First-principles data

PtAuSe4 (C2/m, no. 12) by r2SCAN+rVV10 → Pt 5d contribution to N(EF) in states per eV per Pt atom 0.17, Au 5d contribution to N(EF) in states per eV per Au atom 0.21, Se 4p contribution to N(EF) in states per eV per Se atom 0.35